Calculated properties

Crystal  Case  Theory  Remark  Initial-state O 1s binding-energy shift (relative to its element's mean in the defect-free film) [eV]  Initial-state O 1s binding-energy shift (relative to the same atom without the defect) [eV]
amorphous gallium zinc oxide with an atomic Ga:Zn ratio of 5:1  O atom (bonded to 2 Ga and 1 Zn; 3.99 Å from the defect) at an O vacancy (charge +2; the missing O was bonded to 3 Ga and 1 Zn; nearest metals Ga at 1.9 Å, Ga at 2.3 Å, Zn at 2.5 Å, Ga at 2.8 Å and Ga at 3.0 Å)  r²SCAN  not checked against measurements; a learned potential made the glass; includes a lasting rearrangement of the glass; without the cell's charged background, about 0.2 eV higher per unit of positive charge; with the core hole its sign may differ  0.20  0.05
amorphous indium gallium zinc oxide with an atomic ratio of In:Ga:Zn = 2:3:1  O atom (bonded to 3 In and 1 Ga; to 2 In and 1 Ga without the defect; 3.52 Å from the defect) at an O vacancy (charge +2; the missing O was bonded to 1 In and 2 Ga; nearest metals Ga at 2.0 Å, In at 2.0 Å, Ga at 3.0 Å, Ga at 3.1 Å and Ga at 3.5 Å)  r²SCAN  not checked against measurements; a learned potential made the glass; without the cell's charged background, about 0.2 eV higher per unit of positive charge; with the core hole its sign may differ  0.52  0.45